SiFCH3 adsorbed on Si-terminated TaSi2(10-12) by r2SCAN+rVV10//rev-vdW-DF2 (remark: the same calculation in rev-vdW-DF2 missed its lab check) → formation energy (against CH4(g), SiH4(g), HF(g) and H2(g)) -1.52 eV
adsorbate-free Cu(100) surface, ordered monolayer of the thiol C11H24OS (R-SH → RS* + ½ H2, R = 11-hydroxyundecyl), surface density 3.94 molecules per nm², 1 in each cell by rev-vdW-DF2 (remark: this kind of calculation missed its lab check; without the metal adatoms that real thiolates bind) → monolayer thickness (from the uncoated surface's top atom to the molecules', not counting H) 11.8 Å
H-covered InP(001)-2×2, reaction GaCH3(g) + H* → GaH(CH3)* (insertion in a surface bond) at a surface P atom, a single H on every dimer, surface cell of 1.39 nm² by rev-vdW-DF2//r2SCAN+rVV10 (remark: not checked against measurements) → adsorption energy before reaction (negative if bound) -0.66 eV, reaction energy (from the separated reactants to the product) -1.41 eV
initially bare bixbyite In2O3(111), after replacing 6.8 O per nm² by 2 F each, 1.78 nm² cell by rev-vdW-DF2//r2SCAN+rVV10 (remark: a rebuilt layer, which a real surface needn't reach) → shift of the vacuum level from the unmodified surface (against the potential deep in the slab) 0.83 eV
bare Co(0001) slab, Si atom (in ClSi; bonded to Cl, and to 3 Co of the surface) of reacted Si2Cl6 (split into Cl3Si2 (on Co) and 3 × Cl (on Co)), adsorbate coverage of 1.19 per nm² by r2SCAN ΔSCF on r2SCAN+rVV10 geometries (remark: not checked against measurements; other products may be lower) → core-level Si 2p3/2 binding-energy shift (relative to Si bonded to 3 Cl and Si in gaseous Si2Cl6, after adding the adsorbate-free surface's work function) -4.30 eV, initial-state part of the Si 2p3/2 shift (relative to Si bonded to 3 Cl and Si in gaseous Si2Cl6, after adding the adsorbate-free surface's work function) -1.11 eV, final-state (screening) part of the Si 2p3/2 shift (relative to Si bonded to 3 Cl and Si in gaseous Si2Cl6, after adding the adsorbate-free surface's work function) -3.19 eV
amorphous In-Ga-Zn oxide (In:Ga:Zn = 1:1:2), Zn atom (bonded to 6 O at 2.04 to 2.25 Å), defect-free, quenched sample 3 by HSE06 on r2SCAN geometries (remark: such values missed their lab check; a learned potential made the glass) → quadrupole coupling C_Q of ⁶⁷Zn 8.8 MHz
amorphous In-Ga-Zn oxide (In:Ga:Zn = 1:2:1), Zn atom (neighbours O at 1.98, 1.99, 2.16, 2.22 and 2.34 Å; nearest metal Ga at 3.22 Å; 2.44 Å from the defect) at interstitial H (charge +1; as a hydroxyl; nearest metals Ga at 2.4 Å, Ga at 2.4 Å, Zn at 2.4 Å, Ga at 2.7 Å and Zn at 2.9 Å) by DFT-r2SCAN (remark: such values missed their lab check; a learned potential made the glass) → quadrupole coupling C_Q of ⁶⁷Zn 19.7 MHz, field-gradient asymmetry η 0.33
LaCuPb (space group P6<sub>3</sub>/mmc, hexagonal), r²SCAN geometry by r2SCAN + SOC → ballistic conductance per area (across the (0001) plane) 0.0806 ×10¹⁵ S/m², ballistic conductance per area (across the (10-10) plane) 0.134 ×10¹⁵ S/m², ballistic conductance per area (across the (11-20) plane) 0.137 ×10¹⁵ S/m², ballistic conductance per area (across the (10-11) plane) 0.126 ×10¹⁵ S/m²
the reaction NH3* + O* → NH2* + OH* on Si-terminated NbSi2(10-12) by harmonic transition-state theory on RPBE//rev-vdW-DF2 (remark: the barrier may be too low, as DFT didn't follow the whole path) → log10 of the backward rate constant in s⁻¹ (300 °C, per site at unit coverages) 5.9
SiClF<sub>3</sub> adsorbate on Ru/Si-terminated RuSi(110) in the CsCl structure by r2SCAN+rVV10//rev-vdW-DF2 (remark: the same calculation in rev-vdW-DF2 missed its lab check) → adsorption energy (negative if bound) -0.33 eV, formation energy (against HF(g), SiH4(g), HCl(g) and H2(g)) -5.31 eV
gaseous Ir(hfac)(C2H4)2, hfac: hexafluoroacetylacetonato by PBE0-D3(BJ) → Ir-O distance (centre to ligand) 2.048 Å, Ir-C distance (centre to ligand) 2.094 Å, intrinsic atomic orbital charge on the central Ir 0.75 e, Bader charge on the central Ir 0.78 e
HfZrO<sub>4</sub> (space group Cmmm, orthorhombic), Fe<sub>Hf</sub> defect by DFT-r2SCAN → local moment on the Fe atom (charge 0, in its PAW sphere) 3.48 μB, local moment on the Fe atom (charge -1, in its PAW sphere) 4.16 μB, local moment on the Fe atom (charge -2, in its PAW sphere) 3.65 μB, local moment on the Fe atom (charge -3, in its PAW sphere) 3.40 μB
gas-phase dissociation B(vinyl)3 → B(vinyl)2 + C2H3 by ωB97M-V//ωB97X-D3(BJ) (remark: not checked against measurements) → bond dissociation energy at 0 K 4.60 eV
Si<sub>0.5</sub>Ge<sub>0.5</sub>(100) with each Si–Ge dimer capped by OH at Si and H at Ge, alternating sides along the row, etch step (*Ge)(*GeH)(*Si)Si(OH) + HBr(g) → (*Ge)(*GeH)SiBr(OH) + *SiH (HBr breaking the Si-Si back bond), initial d(Si–O) = 1.66 Å, d(Si–Si) = 2.36 Å, d(Si–Ge) = 2.40 and 2.47 Å at the reacting Si, 2.36 Å bond cleaved, 1.22 nm² supercell by rev-vdW-DF2//r2SCAN+rVV10 (remark: r2SCAN+rVV10 missed its lab check on barriers; a lower path may exist; one random arrangement of the alloy; other bonds change too) → activation barrier (from the adsorbed state) 1.05 eV, transition-state energy (relative to the separated reactants) 0.60 eV, reverse barrier 1.25 eV
H at an interstitial site in amorphous In-Ga-Zn oxide (In:Ga:Zn = 2:1:3 at. ratio), 162-atom cell, configuration 3, Fermi energy at the conduction band edge, ½H<sub>2</sub> reference by DFT-r2SCAN (remark: a learned potential made the glass; not checked against measurements) → formation energy at the most stable site (charge +1) -1.16 eV, formation energy at the most stable site (charge -1, counting only the hydride at -1) 0.73 eV
Ca-doped polar orthorhombic Hf<sub>0.5</sub>Zr<sub>0.5</sub>O<sub>2</sub> (Pca2₁) with Ca on 3.12% of cation sites and charge-compensating vacancies on 1.56% of O sites, (001) thin film under 0% biaxial strain, one quasirandom Zr<sub>16</sub>Hf<sub>15</sub>CaO<sub>63</sub> supercell by HSE06 on r2SCAN+rVV10 geometries (remark: not checked against measurements) → theoretical band gap (counting any defect levels) 5.1 eV
amorphous Ga-Zn-O with Ga:Zn = 1:1, Ga atom (neighbours O at 1.82, 1.85, 1.86 and 1.93 Å; nearest metal Ga at 2.83 Å; 4.56 Å from the defect) at an O vacancy (charge +1; the missing O was bonded to 2 Ga and 1 Zn; nearest metals Ga at 1.8 Å, Zn at 2.1 Å, Ga at 2.6 Å, Zn at 3.2 Å and Ga at 3.5 Å) by HSE06 on r2SCAN geometries (remark: not checked against measurements; a learned potential made the glass; this method's Ga and In couplings were 30 to 70% too small in two measured radicals; the isotropic part lacks core polarization; this form is never the stable one in HSE06) → isotropic ⁶⁹Ga hyperfine coupling 83.8 MHz, principal ⁶⁹Ga hyperfine value (smallest in size) 80.2 MHz, principal ⁶⁹Ga hyperfine value (middle in size) 80.5 MHz, principal ⁶⁹Ga hyperfine value (largest in size) 90.7 MHz
clean NiSi(010) (Pnma setting, b the shortest axis), surface Ni atom (bonded to H and 4 Si, and to Si of the adsorbate; 0.2 Å above the adsorbate-free surface's top heavy atom) beside intact adsorbed SiH2(NMe2)2, adsorbate coverage of 0.89 per nm² by RPBE ΔSCF on r2SCAN+rVV10 geometries (remark: its lab check passed, but had no case like this; the thin slab distorts; the surface is metastable, as it has a lower form) → core-level Ni 2p3/2 binding-energy shift (relative to the substrate's own line) -0.04 eV
GaN (space group P6<sub>3</sub>mc, hexagonal), Si substituting for Ga at an undissociated basal screw dislocation, Burgers vector 1/3⟨11-20⟩, line along ⟨11-20⟩, core structure: shuffle set, in the middle of a six-membered ring, one defect per 12.7 Å of line by HSE06 on r2SCAN geometries (remark: not checked against measurements) → most stable charge state (at the core, Fermi level at mid-gap) 1 e, most stable charge state (in the bulk, Fermi level at mid-gap) 1 e
bare RuAl(110) surface, Si atom (bonded to 2 H and 2 I) of intact adsorbed SiH2I2, adsorbate coverage of 1.00 per nm² by PBEsol ΔSCF on r2SCAN+rVV10 geometries (remark: its lab check passed, but had no case like this; at best metastable, as a reacted form is lower) → core-level Si 2p3/2 binding energy (from the Fermi level, calibrated to one measured line) 101.08 eV
the reaction CH3OH* → CH3O* + H* on Si-terminated C54-TiSi2(111) by rev-vdW-DF2 → O-H distance in the transition state (breaking bond) 1.30 Å, magnitude of the transition state's imaginary frequency (rigid slab) 1277 cm-1, net Bader charge on the adsorbate in the transition state -0.54 e, zero-point correction to the forward barrier -0.20 eV
gaseous Si(NEt2)(OMe)2, name: (diethylamido)dimethoxosilicon by binary-encounter-Bethe (BEB) theory on Hartree-Fock orbitals with an ωB97M-V threshold (remark: not checked against measurements) → total electron-impact ionization cross section at 50 eV 21.9 Å², total electron-impact ionization cross section at 70 eV 23.6 Å², total electron-impact ionization cross section at 100 eV 23.4 Å², total electron-impact ionization cross section at 200 eV 18.9 Å², total electron-impact ionization cross section at 500 eV 11.2 Å², total electron-impact ionization cross section at 1000 eV 6.83 Å²
Mo(CO)6 adsorbed on α-quartz SiO2(0001) with 9.7 geminal silanols per nm², coverage 0.70 per nm², intact by RPA+rSE@PBEsol//r2SCAN+rVV10 (remark: not checked against measurements) → adsorption energy (negative if bound) -0.54 eV
dissociative attachment process e + SiH<sub>3</sub>(NSi<sub>2</sub>H<sub>6</sub>) → H + SiH<sub>2</sub>(NSi<sub>2</sub>H<sub>6</sub>)⁻ in the gas phase by PBE0-D3(BJ)//ωB97X-D3(BJ) (remark: not checked against measurements) → thermochemical threshold energy at 0 K 2.03 eV